rev-vdW-DF2 run on the reaction CH3OH* → CH3O* + H* on Ru(0001) precovered with 1.3 cod per nm², 1.59 nm² cell, cod: 1,5-cyclooctadiene (remark: not checked against measurements) finished: reaction energy for separately adsorbed reactants and products = -0.70 eV
rev-vdW-DF2 on r2SCAN+rVV10 geometries run on Si30B8O72 model of borosilicate glass with four B for every 15 Si, reaction Si-O + H2 → Si-H + H-O of one molecule with one Si-O bond, single site chosen for low TS energy, bond length: 1.62 Å, attacked Si coordination: 4 O, leaving O coordination: 1 B + 1 Si, bond angle at that O: 136° (remark: the same calculation in r2SCAN+rVV10 missed its lab check on reaction energies; the glass is a bond-switching model) finished: energy change on reaction, starting from the free gas and the gas-free glass (negative when favoured) = 0.78 eV
optB88-vdW//rev-vdW-DF2 run on conversion of surface-bound cyclo[CCH2CH2CHCHCH2CH2CH] to cyclo[CCCH2CH2CHCHCH2CH2] by O adatoms, with OH* as co-product, on Ir(100) (remark: not checked against measurements) finished: reaction energy for separately adsorbed reactants and products = -0.74 eV
optB88-vdW//rev-vdW-DF2 run on loss of one H atom from adsorbed CHCHCHCH to the Hf/N-terminated HfN(100) surface, leaving CHCHCCH* and H* (remark: not checked against measurements) finished: reaction energy for separately adsorbed reactants and products = 0.45 eV
RPBE//r2SCAN+rVV10 run on amorphous Si3N4 with 4.3 NH2 and 4.3 NH per nm², etch step (*N)2(*NH)Si(NH2) + HF(g) + NH3(g) → (*N)2(*NH)SiF + NH3(g) + NH3(g) (HF replacing NH2, with NH3 as the proton's relay), at the Si that starts bonded to N at 1.71, N at 1.71, N at 1.81 and N at 1.85 Å, whose 1.71 Å bond breaks, 1.16 nm² cell (remark: not checked against measurements; its edge-sharing tetrahedra may be unusually reactive; one patch of a glass that a learned potential made; one site of one small amorphous model; the surface is metastable, as it has a lower form) finished: ΔE (separated reactants → separated products) = -1.05 eV, adsorbed product complex energy with respect to the isolated reactants = -1.17 eV, energy change on desorption of both gaseous product molecules = 0.12 eV
r2SCAN+rVV10//rev-vdW-DF2 run on cyclo[CH(SiH3)CHCHCHCH](ads) → C5H5(ads) + SiH3(ads) over Si-terminated Mo5Si3 (110) (remark: not checked against measurements) finished: reaction energy for separately adsorbed reactants and products = -0.29 eV
rev-vdW-DF2//r2SCAN+rVV10 run on hydroxylated m-HfO2(-111) with 2.3 terminal and 2.3 bridging OH per nm², reaction O-H* + SiI4 → O-SiI3* + HI (first ligand exchange), in-plane supercell area of 1.31 nm² (remark: not checked against measurements; the reference surface relaxed to a lower form; the surface rearranged as it relaxed) finished: ΔE_rxn (separated reactants → separated products) = -1.06 eV, reaction energy ΔE from non-interacting reactants to adsorbed products, desorption not included = -1.52 eV, energy cost of releasing the product molecule from the surface into the gas phase = 0.47 eV
PBE0-D3(BJ) on r2SCAN+rVV10 geometries run on a-MgSiO3, reaction Si-O + H2 → Si-H + H-O of one molecule with one Si-O bond, 3 typical bonds, averaged (remark: the same calculation in r2SCAN+rVV10 missed its lab check on reaction energies; a learned potential made the glass; the search is unsure in glasses with a metal) finished: energy change on reaction, starting from the free gas and the gas-free glass (negative when favoured) = 1.59 eV